{"compound": "the reaction cyclo[C(C)CHCHCHCH]* → CHCHCHC(C)CH* on Ni-terminated δ-Ni2Si(100) (axes b < a < c)", "method": "harmonic transition-state theory on rev-vdW-DF2", "remark": "this method missed its lab check on barriers", "decadic logarithm of the forward rate coefficient in s⁻¹ at 200 °C": -3.0, "decadic logarithm of the forward rate coefficient in s⁻¹ at 300 °C": -0.2, "decadic logarithm of the forward rate coefficient in s⁻¹ at 400 °C": 1.8, "log10 k_b(300 °C) in s⁻¹, backward reaction": 6.5}
{"compound": "amorphous InGaZnO₄", "system": "O atom (bonded to 2 In and 2 Ga; 3.37 Å from the defect) at an O vacancy (charge +2; the missing O was bonded to 2 In, 1 Ga and 1 Zn; nearest metals In at 2.3 Å, Zn at 2.4 Å, In at 2.5 Å, Ga at 2.8 Å and Zn at 3.3 Å)", "method": "LAK on r2SCAN geometries", "remark": "such values missed their lab check; a learned potential made the glass", "oxygen-17 quadrupolar coupling C_Q [MHz]": -2.18}
{"compound": "intermediate minimum on the potential energy surface for the gas-phase ligand exchange NbBr₅ + Al(C₂H₅)₃ → Nb(C₂H₅)Br₄ + Al(C₂H₅)₂Br", "system": "singlet, with both the reactant and the product bonds", "method": "ωB97X-D3(BJ)", "Al–Br distance (bond formed in the reaction) [Å]": 2.40, "Mayer bond order of the Al–Br bond formed in the reaction": 0.55}
{"compound": "monoclinic gallium(III) oxide", "system": "N–N defect pair (N_O–N_O), charge +1, spin 1/2, on the O site with 3 Ga at a mean 1.87 Å and the O site with 3 Ga at a mean 1.87 Å, about C2h symmetry, nucleus: Ga with 4 O at 1.83 to 1.86 Å, 4.16 Å from the atom with the most spin, mean of 4 alike", "method": "PBEsol on HSE06 geometries", "remark": "this charge is never the stable one", "C_Q(⁶⁹Ga) [MHz]": 16.3, "site spin magnetisation (Voronoi-cell integration) [electrons]": 0.000}
{"compound": "polar orthorhombic (Pca21) Hf0.25Zr0.75O2 with Y on 12.5% of the cation sites and compensating vacancies on 3.12% of the O sites", "system": "stress-free, one quasi-random Zr21Hf7Y4O62 cell", "method": "r2SCAN+rVV10", "remark": "a more distorted form of the stress-free polar phase is lower", "cell volume per cation [Å^3]": 34.39, "avg. polar displacement of anions vs. ideal fluorite lattice sites [Å]": 0.232}
{"compound": "O-site vacancy in 5:1 Ga:Zn amorphous oxide (cation atomic ratio)", "system": "realization no. 7 of the 174-atom cell", "method": "HSE06 (relaxed in HSE06) + transition-state theory with r2SCAN prefactors", "remark": "a learned potential made the glass; not checked against measurements", "Arrhenius activation energy of the defect diffusivity (q = +2, 100–400 °C) [eV]": 1.27, "lg(D_0 / cm² s⁻¹), charge state +2, Arrhenius fit over 100–400 °C": -2.3}
{"compound": "hexagonal tantalum nitride (TaN)", "space_group": "P6̄m2", "system": "O trapped at a vacancy of N, 6 Ta and 8 N around O, counting N vacancy formation relative to pure N, O supplied by H₂O with loss of H₂", "method": "r2SCAN meta-GGA", "remark": "not checked against measurements", "solution energy without ZPE correction [eV]": 1.79, "zero-point-corrected energy of solution ΔE_sol [eV]": 1.57}
{"compound": "gaseous Re(NMe2)⁺", "system": "sextet, cation of: (dimethylamido)rhenium", "method": "ωB97M-V//ωB97X-D3(BJ)", "remark": "a ground state's spin is unsure", "electronic spin-state splitting E_quartet − E_sextet [eV]": -0.01}